Simulation summary

- molybdenum disilicide (I4/mmm), Cr(Mo): DFT (r2SCAN) (remark: not checked against measurements; may not be converged with the cell's size) Cr impurity formation energy, referenced to bulk Cr and bulk Mo 0.90 eV
- reaction of HF with Zn(OH)(H₂O)₂–TeH (model compound for ZnTe) that cleaves the Zn–Te linkage in aqueous solution, 3 extra explicit H2O, [etchant] = 1 M, incoming ligand coordinates to the metal first: ωB97M-V/SMD//B3LYP-D4 (remark: this method missed its lab check; a structure keeps a stray imaginary mode; the metal has fewer neighbors than in many solids, so may react far more easily than its film; the metal may hold too few waters; ωB97M-V's barriers on metals are below measured ones) overall free-energy barrier ΔG‡ (25 °C, largest climb from the reactants or any earlier minimum) 43.9 kJ mol⁻¹, log10 of the Eyring rate constant per bond (s⁻¹) at 25 °C and 1 M etchant 5.1
- ordered In₀.₂₅Al₀.₇₅As (P4̄3m), Au(In), alloy with ordered site occupancies: DFT (r2SCAN) (remark: this charge state isn't settled) gold Bader net charge at a total defect charge of +1 -0.19 e, gold Bader net charge at a total defect charge of 0 -0.22 e
- gas-phase ligand exchange Ir(acac)3 + AlH3 → IrH(acac)2 + AlH2(acac), acac: acetylacetonate: r2SCAN-D4//ωB97X-D3(BJ) (remark: not checked against measurements) molar reaction enthalpy ΔrH at T = 298 K -178.6 kJ mol⁻¹
- antipolar Pbca phase of HfO₂ with Sr and Nb substituted on 6.25% and 12.5% of the cation sites, respectively, no applied stress, one SQS realization with cell contents Hf₂₆Nb₄Sr₂O₆₄: DFT-PBEsol (remark: not checked against measurements) minimum pseudocubic lattice parameter 5.007 Å, median of the three pseudocubic lattice parameters 5.066 Å, max(apc, bpc, cpc) 5.235 Å
- near-interface In_Al defect in a-Al₂O₃/In₂O₃(001) (bixbyite), layer: amorphous Al₂O₃, distance from interface 1: 5.7 Å, bonded atoms: 6 O: DFT (r2SCAN) (remark: one site in one model; shallow levels aren't counted) thermodynamically stable charge state for all Fermi levels in the gap of bixbyite In₂O₃ 0.00 e
- β-Si₃N₄(101̄0) with NH₂ and NH coverages of 4.5 and 4.5 nm⁻², band of the scissor of NH2 bonded to Hf and Si (mixed with the scissor of NH2 bonded to Si; one mode per cell) at the reacting site after the step N-H* + Hf(NMe2)4 → N-Hf(NMe2)3* + HNMe2, cell covering 1.3 square nanometres: rev-vdW-DF2 (remark: not checked against measurements; the product may have lower forms) infrared intensity per cell for polarization perpendicular to the surface 1.5 km/mol
- zircon-type ZrSiO₄, Y(Zr), charge 0, spin 1/2, about C1 symmetry, nucleus: O with 1 Si at 1.60 Å, 1 Zr at 2.16 Å and 1 Y at 2.37 Å, 2.46 Å from the atom with the most spin: hybrid DFT (HSE06) (remark: the defect's images may have set the spin's place) smallest-magnitude principal value of the ¹⁷O hyperfine tensor 8.98 MHz, oxygen-17 hyperfine interaction tensor eigenvalue with the middle absolute value 9.16 MHz, principal component of A(¹⁷O) with the largest absolute value -29.4 MHz, core spin-polarisation contribution to A_iso(¹⁷O) 10.7 MHz
- product-complex minimum on the gas-phase potential energy surface for the protolysis NbHF₄ + H₂ → NbH₂F₃ + HF, singlet state: PBE0-D3(BJ)//ωB97X-D3(BJ) (remark: not checked against measurements) relative enthalpy at 298 K (vs. separated reactants) 128.5 kJ mol⁻¹
- amorphous mixed oxide of indium, gallium and zinc in the atomic proportions 1:3:2, O atom (bonded to 1 In, 2 Ga and 1 Zn; 3.58 Å from the defect) at interstitial H (charge +1; as a hydroxyl; nearest metals Ga at 2.5 Å, Ga at 2.5 Å, Ga at 3.3 Å, Zn at 3.4 Å and Ga at 3.5 Å): DFT (r2SCAN) (remark: not checked against measurements; a learned potential made the glass; without the cell's charged background, about 0.2 eV higher per unit of positive charge; with the core hole its sign may differ) ΔEB(O 1s, initial state) with respect to the pristine-film O average 0.18 eV, O 1s binding energy shift without final-state effects, relative to the same atom in the absence of the defect 0.46 eV
- SiH₂CH₃–H bond-breaking step SiH₃CH₃* → SiH₂CH₃* + H* on Si-terminated CoSi₂(111) with 1.8 PF₃ nm⁻² preadsorbed, 1.12 nm² of surface per periodic cell: r2SCAN+rVV10//rev-vdW-DF2 (remark: not checked against measurements) surface reaction energy ΔE, each adsorbate in its own cell -1.24 eV
- layered hexagonal phase of AlN containing beryllium at 25% and titanium at 25% of the cation sites, constrained to stay flat, no applied stress, one SQS realization with cell contents Al₂₄Be₁₂Ti₁₂N₄₈: r2SCAN+rVV10 mean Bader net atomic charge on aluminum 2.52 e, mean Bader net atomic charge on beryllium 1.74 e, mean Bader net atomic charge on titanium 2.04 e, mean Bader net atomic charge on nitrogen -2.21 e
- N on the O sublattice at the 180° domain boundary on (010) in polar orthorhombic Hf₀.₅Zr₀.₅O₂ (Pca2_1, No. 29), with the tetragonal pattern kept and the polar layers in register, cations ordered in planes that alternate along c, at -1% biaxial strain across the polar axis, charge -1, defect at (0.25, 0.75, 0.25) of the non-polar parent's cell, 3-fold O site, one defect per 53 Å² of wall: r2SCAN on r2SCAN+rVV10 geometries (remark: not checked against measurements; uncorrected for its images' field, which can attract the wall) magnitude of the energy change of the defect from one domain to the other 0.034 eV
- O_C–H complex near the SiO₂/4H-SiC(112̄0) interface, interface 1, depth 2.5 Å on the 4H-SiC side: HISS (remark: one site in one model; not checked against measurements) reaction energy ΔE for passivation with H₂ molecules as the atom reservoir (ΔE < 0 if exothermic, EF at midgap in 4H-SiC) -0.79 eV
- reaction of HCl with ScCl₂(H₂O)–NHSc(OH)₂(H₂O) (model compound for ScN) that cleaves the Sc–N linkage in aqueous solution, 1 M pre-complexed etchant, +3 explicit H2O, new metal-ligand bond forms first: PBE0-D3(BJ)/SMD//B3LYP-D4 (remark: this method missed its lab check; includes the metal's uptake of water; the metal may hold too few waters; forms with a further bridge, which can be much lower, were left out) ΔG of the reactant complex vs. separated reactants (25 °C) -104.1 kJ mol⁻¹, G(TS1) − G(separated reactants) for Sc–Cl formation at 25 °C -75.7 kJ mol⁻¹, ΔG of the intermediate vs. separated reactants (bond intact, new ligand other than H2O on the metal, 25 °C) -118.1 kJ mol⁻¹, ΔG‡ of the second TS (Sc–N scission with H transfer, 25 °C) measured from the separated reactants -57.1 kJ mol⁻¹, ΔGPC relative to isolated reactants (T = 25 °C) -162.8 kJ mol⁻¹
- amorphous Ga-Zn oxide (Ga:Zn = 1:2), O atom (bonded to 1 Ga and 3 Zn; 3.22 Å from the defect) at an O vacancy (charge 0; the missing O was bonded to 1 Ga and 3 Zn; nearest metals Zn at 1.5 Å, Ga at 1.7 Å, Zn at 2.2 Å, Zn at 2.2 Å and Zn at 3.3 Å): HSE06 on r2SCAN geometries (remark: such values missed their lab check; a learned potential made the glass; the sign means little, as η is near 1) oxygen-17 quadrupolar coupling C_Q 3.94 MHz
- interstitial oxygen near the interface of amorphous Al₂O₃ on (2̄01) β-Ga₂O₃, 3.1 Å deep in the a-Al₂O₃ layer measured from interface 1, with bonds to 2 Al and 1 O when charged +2, and to 3 Al when charged -2: hybrid DFT (HSE06) (remark: one site in one model; a metastable level; its depth differs with its charge; this method missed its lab check) -1/-2 CTL referenced to the VBM of amorphous Al₂O₃ 1.88 eV, EC − Et (-1/-2, a-Al₂O₃) 3.56 eV
- a Si dangling bond (backed by one Ge, one O and one Si) near the interface of HfO2/SiO2 on Si0.75Ge0.25(001) strained to Si, 0.6 Å into the Si0.75Ge0.25 from interface 1, the upper (001) face of Si0.75Ge0.25 against SiO2, total charge 0, reaction: Si-H + H2S → Si-SH + H2: DFT (r2SCAN) (remark: one path at one site in one model; an end point may not be fully relaxed; not checked against measurements) TS energy vs. isolated neutral passivated site + H₂S(g) 2.50 eV
- amorphous In-Ga-Zn oxide (In:Ga:Zn = 2:1:3), Zn atom (bonded to 4 O; 2.73 Å from the defect) at an O vacancy (charge +2; the missing O was bonded to 2 Ga and 1 Zn; nearest metals Ga at 1.4 Å, Zn at 2.2 Å, Ga at 2.5 Å, Zn at 2.7 Å and Zn at 2.8 Å): LAK on r2SCAN geometries (remark: such values missed their lab check; a learned potential made the glass; includes a lasting rearrangement of the glass) ⁶⁷Zn C_Q -15.6 MHz
- bare Al(111) substrate, ordered monolayer of the carboxylic acid C12H24O3 (R-COOH → RCOO* + ½ H2, R = 11-hydroxyundecyl), packing density 4.84 molecules/nm², 1 per supercell: optB88-vdW on rev-vdW-DF2 geometries (remark: not checked against measurements; noisy by about 0.05 eV) bare-surface work function Φ0 4.26 eV
- the intermediate in the aqueous oxidation of the Si-Ge bond of Si(GeH3)(OH)2-GeH3 (a cluster model of SiGe) by HO2⁻, no further explicit waters, etchant at 1 mol/L, multistep oxidation; at this point: adduct: B3LYP-D4/C-PCM Si–Ge distance to the leaving group 2.438 Å
- aqueous reaction SiF₂NH(SiH₂NH)₃ (ring cluster model of silicon nitride) + H₃PO₄ with Si–N cleavage at SiF₂-NH, 3 added explicit waters, c(etchant) = 1 mol/L, associative path instead of the lowest path located: LC-ωPBE-D3(BJ)/SMD//B3LYP-D4 (remark: this method missed its lab check; ωB97M-V's Si-N barriers are far below those from measured etch rates) overall free-energy barrier ΔG‡ (25 °C, largest climb from the reactants or any earlier minimum) 43.0 kJ mol⁻¹
- first transition state in the aqueous cleavage of the Ge-Ge bond of Ge(GeH3)(OH)2-GeH3 (a cluster model of germanium) by OH⁻, 2 further explicit waters, etchant at 1 mol/L, associative path; at this point: Ge-O forms: B3LYP-D4/C-PCM Ge–Ge_LG distance (LG: leaving group) 2.447 Å, magnitude of the imaginary vibrational frequency 74 cm^-1, internuclear distance of the nascent Ge–O bond 2.752 Å, angle of the bond being formed to the leaving-group bond 82 °
- cubic perovskite strontium titanium oxide, Re(Ti): hybrid DFT (HSE06) (remark: this charge state isn't settled) d_min(Re–O), q = 0 1.99 Å, Re off-site displacement, q = 0 0.00 Å, d_min(Re–O), q = -1 1.98 Å, Re off-site displacement, q = -1 0.00 Å
- pristine AlN(112̄0), neutral Sc atom on Al's site, calculated in a cell of 1.07 square nanometers: HSE06-D3(BJ)//r2SCAN+rVV10 (remark: r2SCAN+rVV10 missed its lab check) segregation energy, L5 → L1, negative if favored -1.09 eV, segregation energy from the fifth atomic layer to the second atomic layer (negative if favourable) -0.10 eV, fifth-to-third-layer segregation energy, negative if favourable -0.07 eV, segregation energy from the fifth atomic layer to the fourth atomic layer (negative if favourable) 0.03 eV
- Al₃Hf (I4/mmm), isolated 0.45 nm thick (101) slab, D0₂₂ phase, N = 5 layers, Al-terminated both sides, cut at 0.90 Å above the next Al layer, 300 K, j ∥ [11̄1̄]: DFT (r2SCAN) (remark: not checked against measurements) conductance per unit width in the ballistic limit 4.03 G₀/nm, Sharvin conductance per unit cross section GSh/A 0.698 ×10¹⁵ S/m², per-area ballistic conductance ratio (G/A)/(G/A)_bulk 1.44, ratio of electrical conductivity to that of the bulk for a common constant relaxation time 1.17
- corundum (aluminium oxide), Taᵢ, charge 0, spin 1/2, about C1 symmetry, nucleus: Al with 5 O at 1.78 to 2.06 Å, 2.31 Å from the atom with the most spin: PBEsol on HSE06 geometries (remark: the isotropic part lacks core polarization) isotropic hyperfine parameter a for ²⁷Al -19.2 MHz, ²⁷Al dipolar hyperfine coupling b (A∥ = a_iso + 2b) 0.84 MHz
- O-vacancy defect near the interface of an amorphous Y₂O₃ film on amorphous SiO₂, layer: amorphous Y₂O₃, distance from interface 1: 3.7 Å, bonded atoms: 3 Y: TASK (remark: one site in one model; a lower structure may be missing; the same calculation in HSE06 missed its lab check) effective U for charge state +1 0.12 eV
- monoclinic zirconium oxide, Pt(Zr), charge +2, spin 1, about C1 symmetry, nucleus: Zr with 7 O at 2.05 to 2.28 Å, 3.72 Å from the atom with the most spin: DD-PBE0 on HSE06 geometries (remark: hardly checked against measurements for such a metal; a lower, rearranged state exists; the isotropic part lacks core polarization) ⁹¹Zr dipolar hyperfine term T (A∥ = a_iso + 2T) -1.20 MHz
- bare C54-TiSi2(001), surface Si atom (bonded to 4 Ti and Si, and to Ru of the adsorbate; level with the adsorbate-free surface's top heavy atom) beside intact adsorbed RuCp2, coverage 0.64 per nm²: r2SCAN+rVV10 (remark: the thin slab distorts; the surface is metastable, as it has a lower form; partly dissociated, with a bond stretched by over 18%; a bond of the surface opens) Si-Ti bond length (min) 2.53 Å, longest Si–Ti bond length 2.87 Å, Si-Si bond distance 2.57 Å, Si–Ru(ads) bond length 2.27 Å
- Mo(C₂H₄)(CO)₂⁻ + CO channel of dissociative attachment to Mo(C₂H₄)(CO)₃ in the gas phase: CCSD(T)//ωB97X-D3(BJ) (remark: not checked against measurements) thermochemical threshold Eth(0 K) 0.73 eV
- indium(III) phosphide (F4̄3m), In-site Ge at the 90° P-core Shockley partial, Burgers vector 1/6⟨112⟩, line along ⟨110⟩, glide plane (111), core structure: glide set, with the double-period reconstruction, one defect per 16.7 Å of line: DFT (r2SCAN) (remark: this method missed its lab check in Si; includes the potential of a charged line, which depends on the cell) defect–dislocation binding energy for q = +1, positive for attraction 0.18 eV